EAM (force field) predicts that PdAu5Cu8 (Cmmm, orthorhombic) (remark: doubtful: the cell and its end members may not have kept one structure) has a mixing enthalpy with respect to I4/mmm Au3Cu4 and I4/mmm Pd3Cu4 of 5.775 meV atom⁻¹.